{"formula": "In3GaN4", "sg": "Pm", "xc": "GGA-PBE", "unit-cell edge length a [Å]": 5.647, "b [Å]": 3.477, "unit cell dimension c [Å]": 6.053}
{"formula": "TiMoN(110) surface", "sg": "I41md", "case": "5.9 Å film", "xc": "r2SCAN+D3(BJ)", "average DOS within approximately ±0.2 eV of the Fermi level [states/eV per atom]": 0.857}
{"formula": "CsK3I2Br2", "sg": "I4/mmm", "xc": "MS2", "remark": "doubtful", "directionally averaged hole effective mass (harmonic mean) [m_0]": 1.193}
{"formula": "Sr2TiNbO6", "sg": "P4/mmm", "case": "neutral O vacancy (next to 2 Ti), 30-atom cell, from the pure elements", "xc": "GGA-PBE", "remark": "doubtful: it includes the strain energy of another functional's geometry", "E_form [eV]": 5.93}
{"formula": "SeS11", "sg": "C2", "xc": "PBE+D3(BJ)", "remark": "doubtful: the cell and its end members may not have kept one structure", "alloy formation energy referenced to the P3121 phases of selenium and sulfur [meV per atom]": 12.18}
{"formula": "InSbTe3", "sg": "R3m", "case": "free-standing 2D crystal, 3 layers", "xc": "DFT-LDA", "remark": "doubtful", "average DOS within approximately ±0.2 eV of the Fermi level [states/eV per atom]": 0.169}
{"formula": "Ti2Pt2AlAs", "sg": "Pmn21", "case": "neutral As-on-Al antisite defect, 24-atom cell", "xc": "GGA-PBE", "remark": "doubtful: the average over energy may be far from the value at the Fermi level itself, and can even change the other way", "average DOS within approximately ±0.4 eV of the Fermi level [states/eV per atom]": 0.577}
{"formula": "Ga-jadeite (NaGaSi2O6)", "case": "Sb incorporated on the Si sublattice, 25% Sb", "xc": "mBJ", "calculated widest gap in the density of states around EF [eV]": 2.269, "calculated E_gap (HOMO-LUMO) [eV]": 1.437}
{"formula": "1T-platinum ditelluride", "case": "Sb incorporated on the Te sublattice, 16.7% Sb", "xc": "PBE+D3(BJ)", "unit-cell edge length a [Å]": 4.044, "unit cell dimension c [Å]": 5.071, "mean dopant-site bond length (CN = 3) [Å]": 2.692, "volume change per atom [%]": -0.906}
{"formula": "MgZn4S5(100) surface", "sg": "I-4", "case": "8.6 Å film", "xc": "GGA-PBEsol", "mean nearest-neighbour (NN) spacing [Å]": 2.222, "vertical distance between the film's topmost and bottommost nuclei [Å]": 8.329, "shortest interatomic distance d_min [Å]": 2.123}
{"formula": "Sc3InN4", "sg": "P21/m", "xc": "PET-OMat-S+D3(BJ) (machine-learned potential)", "atomic volume [Å3/atom]": 11.6}
{"formula": "WNi(101) surface", "sg": "P4/mmm", "case": "10.8 Å film", "xc": "MACE-MPA-0 (machine-learned potential)", "surface energy [J/m²]": 2.47}